{"compound": "KCaScF6", "space_group": "P-6", "method": "hybrid DFT (HSE06)", "remark": "doubtful", "electron effective mass [m_0]": 7.56}
{"compound": "Li2HgBr2I2", "space_group": "P1", "method": "DFT (PBEsol)", "electron effective mass [m_0]": 0.41}
{"compound": "HfSnPtSe6", "space_group": "Cm", "method": "DFT (r2SCAN)", "electron effective mass [m_0]": 0.79}
{"compound": "HgZnSSe", "space_group": "R3m", "method": "DFT (r2SCAN)", "electron effective mass [m_0]": 0.07}
{"compound": "PbSn2ZnSeS3", "space_group": "Cm", "method": "hybrid DFT (HSE06)", "electron effective mass [m_0]": 0.29}
{"compound": "CsKRbBiF6", "space_group": "R3", "method": "PBEsol+D3(BJ)", "electron effective mass [m_0]": 2.26}
{"compound": "AuGeAs", "space_group": "R3m", "method": "DFT (r2SCAN)", "electron effective mass [m_0]": 0.18}
{"compound": "Sr3SeTe2", "space_group": "Immm", "method": "DFT (PBEsol)", "remark": "doubtful", "electron effective mass [m_0]": 0.36}
{"compound": "SrAl2O4", "space_group": "Pnma", "method": "DFT (r2SCAN)", "electron effective mass [m_0]": 0.67}
{"compound": "Ca2LaTaO6", "space_group": "C2/m", "method": "DFT (r2SCAN)", "electron effective mass [m_0]": 0.81}
{"compound": "CuAgB2O4", "space_group": "C2", "method": "r2SCAN+D3(BJ)", "electron effective mass [m_0]": 0.86}
{"compound": "Ag2SbAlSe4", "space_group": "I-4", "method": "DFT (r2SCAN)", "electron effective mass [m_0]": 0.71}